Simulation summary

compound, symmetry, functional, calculated band gap in the presence of spin-orbit coupling [eV]
tetragonal KHgBr, #129, HSE, 0.00
trigonal Sr₃Cu₂IrO₉, #164, r²SCAN, 0.00
monoclinic La₄RuTe₃, #13, HSE, 0.00
monoclinic Ta₂PtS₆, #12, HSE, 0.00
rhombohedral SrMg₂Zn₂Sn₂, #166, r²SCAN, 0.00
orthorhombic Ba₃Ru₂Sn₇, #65, r²SCAN, 0.00
La5InSn3, P63/mcm, r²SCAN, 0.00
orthorhombic Ag₂AuBi, #63, r²SCAN, 0.00